Calculated properties

formula, space group, case, functional, energy per 6-atom cell relative to the nonmagnetic state [eV]
cubic OsAl, "Pm3̄m, cubic", "isolated [111] nanowire with a diameter of 0.45 nm, made, one 6-atom Al₃Os₃ unit per period, alternative magnetic configuration with atomic moments totaling 0.46 μB, the largest 0.25 μB", r²SCAN, -0.007